formula	space group	system	theory	remark	result
AuInSb	#156	-	DFT-LDA	doubtful: it includes the strain energy of another functional's geometry	E$_{f}$ -0.01 eV atom⁻¹
CaCoNiSi$_{2}$	#119	neutral $\mathrm{Ni_{Si}}$ defect, 25-atom cell, μ$_{i}$ = μ$_{i}$(pure element)	r²SCAN	-	defect formation enthalpy ΔH$_{f}$ 1.78 eV
Au$_{2}$Ag$_{4}$InSn$_{3}$	#38	-	DFT-LDA	doubtful: it includes the strain energy of another functional's geometry	E$_{f}$ 0.01 eV atom⁻¹
CsRb2MgBr5	Immm	(100) surface, 5.2 Å film	HSE	-	surface energy per unit area 0.12 J/m^2
Ti2RhCo5	I4/mmm	Al substituting for Co (next to 8 Co and 4 Ti), 1 in 20	GGA-PBEsol	doubtful	M$_{tot}$ per cell 3.064 μ_B
La$_{2}$AgZn	#6	-	BEEF-vdW	-	mean atomic volume 28.6 Å^3/atom
In$_{2}$AsSb	#12	(100)-oriented surface, 13.5 Å thick film	r2SCAN+SOC	-	work function Φ 4.18 eV
Ta$_{2}$VFe$_{3}$	#194	-	PET-OMat-S (machine-learned potential)	-	G$_{Hill}$ 77.31 GPa; Young's modulus E in the Hill approximation 203.7 GPa; c$_{11}$ 320.1 GPa; c$_{12}$ 138.7 GPa; c$_{13}$ 115.9 GPa; c$_{33}$ 298.2 GPa
Zr$_{2}$Ta$_{2}$Rh	#139	(110)-oriented surface, 9.4 Å thick film	vdW-DF-C09	-	work function Φ 3.77 eV
Rb2TaSCl5	I4mm	N substituting for S, 1 in 4	MACE-MPA-0 (machine-learned potential)	-	substitution energy E$_{sub}$ 1.62 eV
TiS	#187	-	r2SCAN+SOC	-	DOS near E$_{F}$ (about ±0.4 eV) 0.271 states/eV per atom
MgLaRu$_{2}$Ge$_{2}$	#99	neutral $\mathrm{Ge_{Ru}}$ defect, 24-atom cell, μ$_{i}$ = μ$_{i}$(pure element)	GGA-PBEsol	-	defect formation enthalpy ΔH$_{f}$ 1.69 eV
Co$_{5}$PdNi$_{6}$	#65	neutral $\mathrm{v_{Co}}$ defect (site 2 of 3), 36-atom supercell	GGA-PBEsol	-	DOS near E$_{F}$ (about ±0.4 eV) 1.147 states/eV per atom; near-E$_{F}$ spin polarization -66.68 %; M$_{tot}$ per cell 37.39 μ_B; maximum spin magnetic moment on a single atom 1.861 μ_B
Cs$_{2}$LiCrBr$_{6}$	#164	(10$\bar{1}$0)-oriented surface, 12.9 Å thick film	GGA-PBEsol	-	maximum spin magnetic moment on a single atom 2.741 μ_B
ScTiSi	#129	$\mathrm{Ta_{Ti}}$ defect, on 1 of 8 sublattice sites	AM05	doubtful: it includes the strain energy of another functional's geometry	substitution energy E$_{sub}$ 0.20 eV
ZrTiPd$_{2}$Cu$_{2}$Al$_{2}$	#115	neutral $\mathrm{Ti_{Zr}}$ defect, 32-atom supercell	HSE	-	DOS near E$_{F}$ (about ±0.4 eV) 0.345 states/eV per atom
Na$_{8}$Cu$_{5}$O$_{10}$	#8	neutral $\mathrm{v_{Cu}}$ defect (site 2 of 3), 46-atom supercell	PBEsol+DMFT	-	largest paramagnetic-state d-shell local moment at long times 0.528 μ_B; maximum short-time (τ = 0) d-shell moment 0.863 μ_B
TiTa2Mo	Immm	(010) surface, 6.9 Å film	r2SCAN+SOC	-	surface energy per unit area 2.46 J/m^2
LiNiSO4F	P-1	-	B1WC	-	calculated largest gap near E$_{F}$ 4.488 eV; calculated energy of the lowest unoccupied state relative to the highest occupied state 4.488 eV; maximum spin magnetic moment on a single atom 1.735 μ_B
ZrTi$_{2}$NiSi$_{4}$	#6	$\mathrm{W_{Ti}}$ defect (4-fold site), x_W = 12.5%	GGA-PBEsol	-	DOS near E$_{F}$ (about ±0.4 eV) 0.563 states/eV per atom
AlFe$_{19}$Si$_{12}$	#38	-	PBEsol+DMFT	-	largest paramagnetic-state d-shell local moment at long times 1.130 μ_B; maximum short-time (τ = 0) d-shell moment 2.011 μ_B
infinite-layer SrCuO2	P4/mmm	Ce substituting for Sr, 1 in 8	MGGAC	doubtful	DOS near E$_{F}$ (about ±0.4 eV) 0.278 states/eV per atom
RhAs	#62	(100)-oriented surface, 5.6 Å thick film	DFT-LDA	-	DOS near E$_{F}$ (about ±0.2 eV) 0.842 states/eV per atom
Sc$_{5}$CoAg$_{4}$	#123	(110)-oriented surface, 9.2 Å thick film	HSE	-	DOS near E$_{F}$ (about ±0.2 eV) 0.627 states/eV per atom; near-E$_{F}$ spin polarization -1.79 %; maximum spin magnetic moment on a single atom 1.782 μ_B
Ba$_{2}$CuZn	#160	(11$\bar{2}$0)-oriented surface, 4.5 Å thick film	r2SCAN+SOC	-	DOS near E$_{F}$ (about ±0.2 eV) 0.882 states/eV per atom
Rh6CoPt2	-	(100) film, about 11 Å thick (on the ordered crystal's own axes)	PBEsol+DMFT	-	largest paramagnetic-state d-shell local moment at long times 1.205 μ_B; maximum short-time (τ = 0) d-shell moment 1.799 μ_B; quasiparticle mass enhancement 1.610
TiSnS$_{4}$	#30	$\mathrm{In_{Sn}}$ defect, on 1 of 4 sublattice sites	GAM	-	DOS near E$_{F}$ (about ±0.4 eV) 0.398 states/eV per atom
LaFe$_{2}$Si	#166	(11$\bar{2}$0)-oriented surface, 4.0 Å thick film	GGA-PBEsol	-	DOS near E$_{F}$ (about ±0.2 eV) 1.086 states/eV per atom; near-E$_{F}$ spin polarization -15.50 %; maximum spin magnetic moment on a single atom 1.839 μ_B
Sc$_{3}$VRu$_{4}$	#123	$\mathrm{Zr_{Sc}}$ defect (14-fold site), on 1 of 12 sublattice sites	PET-OMAD-S (machine-learned potential)	-	substitution energy E$_{sub}$ -0.25 eV
HgTl$_{2}$SnI$_{4}$	#12	(010)-oriented surface, 9.3 Å thick film	GGA-PBEsol	-	calculated band gap 1.80 eV
Ga$_{9}$Al$_{16}$Pb$_{2}$P$_{18}$As$_{9}$	#44	intermediate pair	r²SCAN	doubtful: the moment doesn't fit the electron count, so bands are partly filled on this k-mesh	M$_{tot}$ per cell 0.500 μ_B; maximum spin magnetic moment on a single atom 0.031 μ_B
Sr$_{2}$Zn$_{2}$GeSn	#187	-	MACE-MPA-0 (machine-learned potential)	-	E$_{f}$ -0.51 eV atom⁻¹